Simulation summary

[GGA-PBEsol] TiNbCo2Cu in P42/mnm, No. 136: polycrystalline longitudinal sound velocity = 5.769 km/s, transverse acoustic velocity v_T in polycrystalline form = 2.664 km/s, Debye temperature from elastic constants = 377.9 K
[MACE-MPA-0 (machine-learned potential)] Ni2PtSi in Pmma, No. 51 (remark: without LO-TO splitting): highest optical phonon frequency at Γ = 305 cm^-1
[r²SCAN] ordered InP0.5As0.5 in R-3m, No. 166: computed E_g = 0.50 eV
[BEEF-vdW] HfSnTe4 in Cmc21: computed E_g = 0.20 eV
[HSE] Sc2SnTeSe4 in P1, No. 1: computed E_g = 1.51 eV
[r²SCAN+D3(BJ)-ATM] RbCuAg2Se2 in C2/m, No. 12: formation enthalpy = -0.48 eV per atom
[GGA-PBEsol] TiTaAl6 in C2/m, No. 12: density of states within about 0.2 eV of the Fermi energy = 0.318 states/eV per atom
[GFN1-xTB (tight binding)] karrooite (MgTi2O5) in Cmcm, +1.6% biaxial strain in the (010) plane, other dimensions held: hole effective mass m_h* harmonically averaged over directions = 0.775 m0, strain energy per atom = 4.369 meV atom⁻¹, average in-plane stress (tensile positive) = 4.232 GPa
[r²SCAN] Mg2Cd3S3Se2 in R3m, No. 160: formation enthalpy = -1.09 eV per atom
[LDA] Co2Rh5Pt in I4/mmm, No. 139 (remark: doubtful: it includes the strain energy of another functional's geometry): formation enthalpy = 0.05 eV per atom
[AM05] BaPdP in P63/mmc, No. 194: computed E_g = 0.00 eV
[GGA-PBEsol] MgAlAsSe in R3m, No. 160: mass density = 3.492 g/cm³, avg. NN distance r_NN = 2.481 Å, length of lattice vector a = 4.070 Å, length of lattice vector c = 20.41 Å, average distance from the Mg site to its 4 nearest neighbors = 2.565 Å